When C54 RuAl2 (-1% isotropic strain within the (100) plane) is calculated with PBEsol+DMFT, the maximum dynamically screened moment of a d shell in the paramagnetic state is 0.000 μ_B and the max. d-shell μ_inst is 1.397 μ_B.
We ran PBEsol+DMFT on TiAg3 (space group P63/mmc, #194) (+1% isotropic strain within the (0001) plane) and found that its maximum dynamically screened moment of a d shell in the paramagnetic state is 0.885 μ_B, its max. d-shell μ_inst is 1.864 μ_B and its quasiparticle mass renormalization is 1.678.
We ran PBEsol+DMFT on Rb2MoCl4Br2 (space group I4/mmm, #139) and found that its maximum dynamically screened moment of a d shell in the paramagnetic state is 1.863 μ_B and its max. d-shell μ_inst is 2.278 μ_B.
We ran PBEsol+DMFT on VRuNi2 (space group P4/mmm, #123) and found that its maximum dynamically screened moment of a d shell in the paramagnetic state is 0.132 μ_B, its max. d-shell μ_inst is 1.845 μ_B and its quasiparticle mass renormalization is 1.449.
When ZrPd5As (space group P4/mmm) is calculated with PBEsol+DMFT, the maximum dynamically screened moment of a d shell in the paramagnetic state is 0.016 μ_B, the max. d-shell μ_inst is 0.746 μ_B and the quasiparticle mass renormalization is 1.025.
We ran PBEsol+DMFT on MgLaCo2P2 (space group P-3m1, #164) and found that its maximum dynamically screened moment of a d shell in the paramagnetic state is 0.178 μ_B, its max. d-shell μ_inst is 1.351 μ_B and its quasiparticle mass renormalization is 1.291.
When HfRuBr6 (space group P-31m) is calculated with PBEsol+DMFT, the maximum dynamically screened moment of a d shell in the paramagnetic state is 0.035 μ_B and the max. d-shell μ_inst is 1.145 μ_B.
We ran PBEsol+DMFT on AlB2-type vanadium diboride (space group P6/mmm, #191) and found that its maximum dynamically screened moment of a d shell in the paramagnetic state is 0.134 μ_B, its max. d-shell μ_inst is 1.761 μ_B and its quasiparticle mass renormalization is 1.187.